DFT results

According to r2SCAN+rVV10, Li2Ba2USe5 in C2/m has a minimum lithium–selenium bond distance d<sub>min</sub> of 2.44 Å, a minimum uranium–selenium bond distance d<sub>min</sub> of 2.78 Å and a minimum barium–selenium bond distance d<sub>min</sub> of 3.21 Å. According to r2SCAN+rVV10, C12H10CdN2O4 in I4122 has a minimum hydrogen–carbon bond distance d<sub>min</sub> of 1.08 Å, a minimum carbon–oxygen bond distance d<sub>min</sub> of 1.26 Å, a minimum nitrogen–carbon bond distance d<sub>min</sub> of 1.34 Å, a minimum C–C interatomic distance of 1.38 Å and a minimum nitrogen–cadmium bond distance d<sub>min</sub> of 2.32 Å. According to DFT-r2SCAN, Cs<sub>2</sub>TiP<sub>4</sub>O<sub>13</sub> in P-1 has a minimum phosphorus–oxygen bond distance d<sub>min</sub> of 1.47 Å, a minimum titanium–oxygen bond distance d<sub>min</sub> of 1.92 Å and a minimum cesium–oxygen bond distance d<sub>min</sub> of 2.96 Å. According to r2SCAN+rVV10, Y<sub>8</sub>SbAs<sub>3</sub>Te<sub>4</sub> in R-3m has a minimum yttrium–arsenic bond distance d<sub>min</sub> of 2.87 Å, a minimum yttrium–antimony bond distance d<sub>min</sub> of 2.98 Å and a minimum yttrium–tellurium bond distance d<sub>min</sub> of 3.06 Å.